Simulation summary

When SrMoWS₆ (space group C2) is calculated with DFT (PBEsol), the electron band mass is 0.41 m₀.

When the ordered Ga₀.₅Al₀.₅N (010) surface (space group Pna2₁) (d_slab = 15.7 Å) is calculated with hybrid DFT (HSE06), the computed energy gap is 3.88 eV.

When CaIr2O6 (space group P-31m) is calculated with DFT (r2SCAN), the volume is 12.9 A^3/atom.

We ran r2SCAN+rVV10 on a neutral vacant gallium site (site 2 of 3) in Sr₂Rh₃PtGa₄ (space group P4̄m2) (30-atom supercell) and found that its DOS near EF (about ±0.4 eV) is 0.354 states/eV per atom.

We ran MVS on ilmenite cadmium metastannate and found that its computed maximum bandgap in the neighbourhood of the Fermi energy is 2.214 eV and its computed E_gap (HOMO-LUMO) is 2.214 eV. As measured, it has a band gap of 3.07 eV (ilmenite).

We ran HSE06+D3(BJ) on a neutral Hf vacancy (next to 6 Se) in Hf2Sn2S3Se5 (space group P3m1) (36-atom cell) (remark: doubtful: the moment doesn't fit the electron count, so bands are partly filled on this k-mesh) and found that its computed maximum bandgap in the neighbourhood of the Fermi energy is 0.384 eV, its computed E_gap (HOMO-LUMO) is 0.000 eV, its total magnetization of the cell is 1.5 μ_B and its largest atomic spin magnetic moment is 0.181 μ_B.

We ran DFT (PBEsol) on the YScAuAg (110) surface (space group P4mm) (d_slab = 9.7 Å) and found that its work function is 3.43 eV.

When AgCu₇ (space group P4/mmm) is calculated with DFT (PBEsol), the elastic modulus C33 is 185.2 GPa, the elastic modulus C44 is 87.64 GPa, the Poisson's ratio (Voigt–Reuss–Hill average) is 0.340, the longitudinal wave speed cL in a polycrystal is 4.973 km/s, the polycrystalline shear wave velocity is 2.450 km/s and the Debye temperature (elastic) is 357.4 K.

When a neutral vacant gallium site (site 3 of 4) in ordered GaP₀.₅Sb₀.₅ (space group P1) (supercell size: 32 atoms, reference: pure elements) is calculated with DFT (r2SCAN), the E_f is 2.52 eV.

When P substituting for Ti in ilmenite NiTiO3 (space group R-3) (1 in 8) is calculated with WC (remark: not the ground state; doubtful: it includes the strain energy of another functional's geometry), the energy of substitution is 4.63 eV.

When As substituting for Si in Sc4Si3 (space group I-43d) (1 in 12) is calculated with TM (remark: doubtful: it includes the strain energy of another functional's geometry), the energy of substitution is -1.24 eV.

When Sb substituting for Se in TiSn3S6Se2 (space group C2) (1 in 4) is calculated with DFT (r2SCAN), the energy of substitution is 1.65 eV.

When ZrMn₆AlIn₅ (space group P6̄m2) is calculated with DFT (r2SCAN), the net magnetic moment μ is 1.63 Bohr magnetons per atom.

When neutral interstitial nitrogen in In₄AlN₂As₃ (space group P1) (30-atom supercell) is calculated with DFT (r2SCAN), the largest host-atom relaxation distance is 0.611 Å.

We ran hybrid DFT (HSE06) on a silicon-for-phosphorus substitution (next to 4 Al) in In₂Al₅P₃As₄ (space group R3m) (1 out of 9) (remark: doubtful) and found that its total magnetization of the cell is 1 μ_B.

We ran DFT (PBEsol) on rutile-type zirconium dioxide (remark: doubtful) and found that its electron band mass is 0.78 m₀.

When the (100) surface of Ti5In2Sb (space group I4/mmm) (8.3 Å film) is calculated with WC (remark: doubtful: it includes the strain energy of another functional's geometry), the surface formation energy is 1.57 J m-2.

We ran PBEsol+D3(BJ) on the In₃BiSe (100) surface (space group P2₁/m) (d_slab = 19.5 Å) (remark: doubtful: it includes the strain energy of another functional's geometry) and found that its surface formation energy is 0.84 J m-2.

When the (100) surface of Mn2Pt5Zn (space group Pbam) (13.6 Å film) is calculated with DFT (r2SCAN), the computed energy gap is 0.00 eV.

When MgScIr4Ga2 (space group P4/mmm) is calculated with hybrid DFT (HSE06), the DOS near EF (about ±0.4 eV) is 0.159 states/eV per atom.

When bromine monochloride (space group Cmcm) is calculated with vdW-DF, the volume is 33.3 A^3/atom.

We ran hybrid DFT (HSE06) on neutral gallium on the boron site in Ga₄BAs₅ (space group I4̄) (40-atom supercell) and found that its computed maximum bandgap in the neighbourhood of the Fermi energy is 1.835 eV and its computed E_gap (HOMO-LUMO) is 1.835 eV.

When GaGeS₃ (space group P3̄1m) is calculated with HSE06+D3, the volume is 21.0 A^3/atom.

When Ru₂CuAl₃ (space group Cmmm) is calculated with hybrid DFT (HSE06), the computed energy gap is 0.00 eV.